When a C atom (in a molecule with no bond to the surface; bonded to 2 H, N and C; one of 4 alike) of intact adsorbed SiH2(NEt2)2 on amorphous SiO2 surface at a coverage of 4.1 Si-CH3 groups per nm² (0.69 nm⁻² coverage) is calculated with r²SCAN+rVV10 (remark: one small patch, and a learned potential made the glass), the C–H bond length is 1.10 Å, the C–N bond length is 1.46 Å, the C–C bond length is 1.52 Å and the Δz above the uppermost heavy atom of the adsorbate-free surface is -0.6 Å.
When a C atom (bonded to 3 H and N; one of 4 alike) of intact adsorbed SiMe2(NMe2)2 on bare alpha-Al2O3 (0001) (0.73 nm⁻² coverage) is calculated with r²SCAN+rVV10 (remark: at best metastable, as a reacted form is lower), the C–H bond length is 1.09 Å, the C–N bond length is 1.49 Å and the Δz above the uppermost heavy atom of the adsorbate-free surface is 2.6 Å.
When a C atom (in CHF; bonded to H and F, and to 2 Ru of the surface) of reacted CF (turned into CHF (with H from the slab, on Ru)) on (0001) surface of ruthenium with every fcc hollow occupied by one hydrogen atom (0.99 nm⁻² coverage) is calculated with r²SCAN+rVV10 (remark: other products may be lower), the C–H bond length is 1.09 Å, the C–F bond length is 1.40 Å, the adsorbate–surface C–Ru bond length is 2.06 Å and the Δz above the uppermost heavy atom of the adsorbate-free surface is 1.7 Å.
We ran r²SCAN+rVV10 on a C atom (in C6H10; bonded to 3 H and C; one of 2 alike) of reacted 3-hexyne (inserted into a surface Si-Si bond) on H-terminated Si(100)-(2×1) (one H per dimer atom) (0.85 nm⁻² coverage) (remark: other products may be lower) and found that its C–H bond length is 1.09 Å, its C–C bond length is 1.53 Å and its Δz above the uppermost heavy atom of the adsorbate-free surface is 3.3 Å.
When a C atom (bonded to 2 H and C, and to Hf of the surface; one of 2 alike) of intact adsorbed C2H4 on clean monoclinic HfO2(-111) surface (0.76 nm⁻² coverage) is calculated with r²SCAN+rVV10, the C–H bond length is 1.09 Å, the C–C bond length is 1.33 Å, the adsorbate–surface C–Hf bond length is 2.90 Å and the Δz above the uppermost heavy atom of the adsorbate-free surface is 1.6 Å.